Computed values

Within ωB97M-V//ωB97X-D3(BJ), the fragmentation of an isolated GeCl$_3$(NH$_2$) molecule into GeCl$_3$⁻ and NH$_2$ upon electron attachment (remark: not checked against measurements) is found to have a minimum energy thermochemically required for the reaction at 0 K of -0.34 eV. Within PBEsol, Zn_Ni at the Σ3 (112)[1$\bar{1}$0] STGB in CsCl-type NiAl (one solute per 0.80 nm² of boundary area) (remark: not checked against measurements) is found to have a change in Griffith work of interfacial separation per solute atom (Rice-Wang, negative if embrittling), solute at the energetically preferred site on either fracture surface of -0.97 eV. Interstitial Ta in zinc-blende ZnSe [F-43m] was studied in HSE06 (remark: a lower state may be missing; a further charge may be stable; this method missed its lab check), where its most positive stable charge state equals 3 e and its minimum stable charge state equals 0.00 e. Within r2SCAN+rVV10, a Ti atom (bonded to 4 Cl, and to 3 O of the surface) of intact adsorbed TiCl4 on pristine (0001) facet of α-phase Al$_2$O$_3$ (adsorbed at a surface density of 0.73 × 10¹⁴ per cm²) (remark: partly dissociated, with a bond stretched by over 18%) is found to have a minimum Ti–Cl bond length of 2.28 Å, a max. Ti-Cl bond distance of 2.66 Å, a length of the shortest bond from titanium to surface oxygen of 1.96 Å, a longest adsorbate–surface Ti–O bond of 2.19 Å and a Δz above the uppermost heavy atom of the adsorbate-free surface of 1.4 Å. The band of the wag of NH2 bonded to Al and Hf (mixed with the twist of NH2 bonded to Al and Hf; one mode per cell) at the reacting site after the step N-H* + HfCl4 → N-HfCl3* + HCl on AlN(10$\bar{1}$0) with NH$_2$ and H coadsorbed one per site on all first-layer Al and N atoms respectively (cell covering 0.9 square nanometres) was studied in PBEsol (remark: the product may have lower forms), where its harmonic vibrational wavenumber ν̃ equals 853 1/cm. A Zn atom (bonded to 5 O; to 4 O without the defect; 3.16 Å from the defect) at interstitial H (charge -1; as a hydroxyl; nearest metals Ga at 2.2 Å, Ga at 2.5 Å, Ga at 2.7 Å, Zn at 2.8 Å and In at 3.0 Å) in amorphous InGaZnO$_4$ was studied in r2SCAN (remark: not checked against measurements; a learned potential made the glass; metals trap two of the electrons, and in HSE06 such forms are almost never as stable as charge +1; includes a lasting rearrangement of the glass; without the cell's charged background, about 0.2 eV higher per unit of positive charge; with the core hole its sign may differ), where its initial-state Zn 1s core-level binding energy shift relative to the Zn average in the defect-free film equals -0.80 eV and its defect-induced initial-state shift in the Zn 1s binding energy of the same atom equals -0.29 eV. the reaction Ru(dmpd)2(g) + 14 O2(g) → Ru(s) + 14 CO2(g) + 11 H2(g) (dmpd: 2,4-dimethylpentadienyl) was studied in ωB97M-V with measured sublimation enthalpies (remark: this method missed its lab check), where its ΔH(298 K) of reaction equals -57.33 eV. Within r2SCAN+rVV10, an N atom (bonded to 2 C and Ta, and to Si of the surface; N-C 1.49 to 1.50 Å, N-Ta 2.18 Å, N-surface Si 2.00 Å) of intact adsorbed Ta(NMe2)5 on clean Si(100)-p(2×2) surface with asymmetric dimers (adsorbed at a surface density of 0.85 × 10¹⁴ per cm²) (remark: partly dissociated, with a bond stretched by over 18%; at best metastable, as a reacted form is lower) is found to have a Δz above the uppermost heavy atom of the adsorbate-free surface of 1.5 Å. Within B2GP-PLYP-D3(BJ)//ωB97X-D3(BJ), the gas-phase dissociative electron attachment e⁻ + Mo(iPrCp)2 → Mo(iPrCp) + iPrCp⁻ (remark: not checked against measurements) is found to have a minimum energy thermochemically required for the reaction at 0 K of 4.08 eV. an isolated pair of neutral Ga and Ge atoms (lowest electronic state found, classical scattering by the repulsive part of the potential, by centre-of-mass energy) was studied in scalar-relativistic MP2 (remark: not checked against measurements), where its elastic momentum-transfer cross section Q$_m$ at 100 eV equals 3.65 Å² and its elastic momentum-transfer cross section Q$_m$ at 300 eV equals 2.33 Å². Within optB88-vdW//rev-vdW-DF2, WOF$_4$* + SiCl$_3$* -> WOF$_3$* + SiCl$_3$F* on Si-terminated tetragonal WSi$_2$ (112) (remark: this method puts whole depositions too far uphill) is found to have a Δ$_r$E for separately adsorbed species of -1.06 eV. Within r2SCAN, interstitial H at the Σ11 (113)[1-10] symmetric tilt grain boundary in L12 Al3Sc (one solute atom per 1.11 nm²) (remark: not checked against measurements) is found to have a Rice-Wang embrittlement energy per solute atom, signed negative for embrittlers and positive for cohesion enhancers, solute not redistributed after cleavage of -0.25 eV, a change in work of separation per unit area (solute left in its as-cleaved position) of -0.04 J m-2 and an E$_{FS}$^seg (interstitial site in bulk Al$_3$Sc, solute unmoved by the cleavage, negative = binding) of -1.06 eV. the dissociation of adsorbed CH$_3$O into adsorbed HCHO and H on Rh(111) was studied in r2SCAN+rVV10//rev-vdW-DF2 (remark: not checked against measurements; the slab's lower magnetic state isn't used), where its Δ$_r$E for separately adsorbed species equals -0.21 eV. Within r2SCAN + spin-orbit coupling + Boltzmann transport with a constant mean free path, SrNi$_3$Ge$_2$ [No. 194] (crystal structure from r2SCAN) (remark: not checked against measurements) is found to have a transverse orbital magnetoresistance Δρ/ρ at Bλ = 100 T nm (averaged over three axes) of 2.5 %, a transverse orbital magnetoresistance Δρ/ρ at Bλ = 1000 T nm (averaged over three axes) of 59 %, a three-axis-averaged longitudinal orbital magnetoresistance at Bλ = 100 T·nm of 1.0 % and a three-axis-averaged longitudinal orbital magnetoresistance at Bλ = 1000 T·nm of 8.8 %. The (01$\bar{1}$8) surface plane of Co [No. 194] (unreconstructed (0001) vicinal) was studied in PBEsol (remark: not checked against measurements), where its surface energy per unit area equals 2.81 J m-2. When Co (phase not stated) is measured, the mean surface energy is 1.95 J/m² (at melting point). MoOBr$_3$* dissociation to MoOBr$_2$* and Br* on the Mo/N termination of β-Mo$_2$N(001) was studied in harmonic transition-state theory on r2SCAN+rVV10//rev-vdW-DF2 (remark: the same calculation in rev-vdW-DF2 missed its lab check on barriers), where its base-10 logarithm of the forward reaction rate constant in s⁻¹ at 200 °C equals 10.6, its base-10 logarithm of the forward reaction rate constant in s⁻¹ at 300 °C equals 11.0, its base-10 logarithm of the forward reaction rate constant in s⁻¹ at 400 °C equals 11.3 and its log10 of the backward rate constant in site⁻¹ s⁻¹ at 300 °C and unit coverages equals 11.5.